First-principles data

According to r²SCAN+D4, NbSeCl (R3m) has a computed E_gap of 0.6 eV.
According to r²SCAN, of the electrons alone, at long wavelengths, RbNaSiO3 (Pc) has a RI of 1.575 and a birefringence of 0.026.
According to r2SCAN, wolframite-type gallium orthotantalate has an electronic part of the relative permittivity (ε_el) of 4.63, a minimum optical phonon frequency at q = 0 of 116 1/cm and an ω_max(Γ) with LO–TO splitting of 841 1/cm.
At the r²SCAN+U level, manganous bromide (MnBr2) (I-42d) shows a cell volume per atom of 33 Å³/atom.